DFT results

Q: What does LAK on r²SCAN geometries give for an O atom (bonded to 2 Ga and 1 Zn; 3.25 Å from the defect) at an O vacancy (charge 0; the missing O was bonded to 1 Ga and 2 Zn; nearest metals Zn at 1.6 Å, Ga at 1.7 Å, Zn at 1.8 Å, Zn at 2.7 Å and Zn at 3.3 Å) in amorphous InGaZnO4 (remark: such values missed their lab check; a learned potential made the glass)?
A: The NQCC C_Q for ¹⁷O is 4.87 MHz.